Calculated properties

With rev-vdW-DF2, we obtain for the reaction CHCHCHCC* + O* → CCHCHCC* + OH* on Ru(10-11) (remark: this method missed its lab check) an activation energy relative to the separately adsorbed reactants of 1.19 eV.